Calculated properties

crystal  space group  theory  result
monoclinic CdCu2GeTe3Se  Cm  DFT (r2SCAN)  formation energy -0.27 eV per atom
chalcopyrite-ordered Ga2SbAs  -  r2SCAN+rVV10  net magnetic moment 0.00 μB per atom
Rb2AgNbS4  Fddd  r2SCAN+rVV10  density 3.58 g/cm³; energy above competing phases -10 meV/atom; cohesive energy 4.16 eV/atom
monoclinic CuTa2Te4 (copper tantalum telluride)  Pm  DFT (r2SCAN)  shear modulus 34 GPa; Young's modulus 87 GPa